Simulation summary

Within PBE0, ZrTcC₂ (zirconium technetium carbide) (space group Pnma) is found to have a net spin moment of 0.00 μB per atom.